Simulation summary

1. C9H12N4O2S (C2/m): r2SCAN+rVV10 mean Bader charge (C) 0.66 e, mean Bader charge (H) 0.14 e, mean Bader charge (O) -1.19 e, mean Bader charge (N) -1.31 e, mean Bader charge (S) 0.06 e
2. Ge1 Nb1 Ti1 (P4/nmm): r²SCAN mean Bader charge (Ti) 0.81 e, mean Bader charge (Nb) 0.81 e, mean Bader charge (Ge) -1.63 e
3. La2 P1 Si1 (Cmcm): r2SCAN+rVV10 mean Bader charge (La) 1.49 e, mean Bader charge (Si) -1.17 e, mean Bader charge (P) -1.81 e
4. Rb2HgBr3Cl (Immm): r2SCAN+rVV10 mean Bader charge (Rb) 0.87 e, mean Bader charge (Hg) 0.81 e, mean Bader charge (Br) -0.63 e, mean Bader charge (Cl) -0.66 e
5. Ir4 O19 Sr7 (P-1): r²SCAN mean Bader charge (Sr) 1.65 e, mean Bader charge (Ir) 2.24 e, mean Bader charge (O) -1.08 e
6. As2 Au1 Rb5 (P63/mmc): r2SCAN+rVV10 mean Bader charge (Rb) 0.71 e, mean Bader charge (Au) -0.76 e, mean Bader charge (As) -1.39 e
7. Be1 Eu1 F6 Rb1 (P21/m): r²SCAN mean Bader charge (Rb) 0.92 e, mean Bader charge (Eu) 2.35 e, mean Bader charge (Be) 1.78 e, mean Bader charge (F) -0.84 e
8. As1 Cs2 H1 (Cmcm): r2SCAN+rVV10 mean Bader charge (Cs) 0.72 e, mean Bader charge (As) -1.04 e, mean Bader charge (H) -0.39 e
9. O8 Sn3 Zn2 (P63mc): r²SCAN mean Bader charge (Zn) 1.37 e, mean Bader charge (Sn) 2.53 e, mean Bader charge (O) -1.29 e
10. Pt19Ge12 (C2): r²SCAN mean Bader charge (Pt) -0.48 e, mean Bader charge (Ge) 0.76 e
11. O6 Rh1 Sr2 Ti1 (C2/m): r²SCAN mean Bader charge (Sr) 1.63 e, mean Bader charge (Rh) 1.65 e, mean Bader charge (Ti) 2.30 e, mean Bader charge (O) -1.20 e
12. N1 P2 Sc6 (P21/c): r²SCAN mean Bader charge (Sc) 1.11 e, mean Bader charge (P) -2.33 e, mean Bader charge (N) -2.02 e